the (100) cobalt distannide surface (I4/mcm, no. 140) (12.6 Å film) was studied in HSE06 (remark: doubtful: it includes the strain energy of another functional's geometry), where its specific surface energy equals 0.93 J m-2. Within r2SCAN+SOC, the (001) AuLa$_{2}$ surface (Pnma, no. 62) (14.1 Å film) (remark: doubtful: it includes the strain energy of another functional's geometry) is found to have a specific surface energy of 0.82 J m-2.